Computed values

- Sc$_{2}$Zr$_{5}$Al (Amm2): r2SCAN ε$_{1}$ at 633 nm -4.1, absorptive part ε$_{2}$ of the complex permittivity for 633 nm light 22
- TaNb6Ge (R-3m): r2SCAN total DOS at the Fermi energy calculated with SOC 0.77 per eV per atom
- ScNb$_{3}$Se$_{6}$ (P6$_{3}$/mcm): r2SCAN energy above the hull (EAH) 0.0 meV per atom, crystal binding energy relative to isolated atoms 5.15 eV atom⁻¹, crystallographic density D$_{x}$ 6.17 g/cc
- Sr$_{2}$CrN$_{3}$ (P$\bar{1}$): r2SCAN 11 component of the elastic stiffness tensor in Voigt notation 130 GPa, 12 component of the elastic stiffness tensor in Voigt notation 57.3 GPa, 13 component of the elastic stiffness tensor in Voigt notation 64.1 GPa, 22 component of the elastic stiffness tensor in Voigt notation 192 GPa, 23 component of the elastic stiffness tensor in Voigt notation 66.4 GPa, 33 component of the elastic stiffness tensor in Voigt notation 200 GPa
- C$_{12}$H$_{11}$HgI$_{2}$N$_{9}$O (P$\bar{1}$): r2SCAN+rVV10 O–H nearest-neighbor distance 0.97 Å, C–H nearest-neighbor distance 1.08 Å, C–N nearest-neighbor distance 1.32 Å, N–N nearest-neighbor distance 1.36 Å, Hg–N nearest-neighbor distance 2.63 Å, Hg–I nearest-neighbor distance 2.66 Å
- Sr$_{2}$Pt$_{3}$AuBi$_{4}$ (P$\bar{4}$m2): r2SCAN+rVV10 optical absorption per unit volume of a small spherical particle in water between 400 and 700 nm 20 μm²/μm³, optical absorption per unit volume of a small spherical particle in water between 700 and 1350 nm 6.3 μm²/μm³
- LaCrMoO6 (P-31c): r2SCAN+U energy above the hull (EAH) 51 meV per atom, crystallographic density D$_{x}$ 5.37 g/cc
- ScCoSi3 (Cmmm): r2SCAN 44 component of the elastic stiffness tensor in Voigt notation 65.7 GPa, 55 component of the elastic stiffness tensor in Voigt notation 66.2 GPa, 66 component of the elastic stiffness tensor in Voigt notation 85.8 GPa
- CsRb$_{2}$Np$_{3}$S$_{8}$ (R3m): r2SCAN+rVV10 electron effective mass in the ab plane 4.0 m_0
- PtCrRhO$_{6}$ (P$\bar{3}$1c): r2SCAN shear modulus μ 104 GPa, elastic modulus (E) 272 GPa, Poisson's ratio σ 0.31, crystallographic density D$_{x}$ 8.20 g/cc, inverse volume compressibility 236 GPa, universal anisotropic index 0.96
- SrAg2GaGe (I4mm): r2SCAN Ag 4d PDOS per atom integrated over occupied states 9.8, mean energy of the filled silver 4d states measured from the Fermi level -5.03 eV, Ga 4s PDOS per atom integrated over occupied states 1.4, mean energy of the filled gallium 4s states measured from the Fermi level -6.34 eV, Ga 4p PDOS per atom integrated over occupied states 2.6, mean energy of the filled gallium 4p states measured from the Fermi level -2.47 eV
- dicopper tin trisulfide (Cu$_{2}$SnS$_{3}$) (Cc): r2SCAN shear modulus μ 29.5 GPa, elastic modulus (E) 78.1 GPa, Poisson's ratio σ 0.33, crystallographic density D$_{x}$ 4.74 g/cc, inverse volume compressibility 74.7 GPa, universal anisotropic index 0.92 [experiment: density 4.708 g/cm³ (monoclinic, X-ray density)]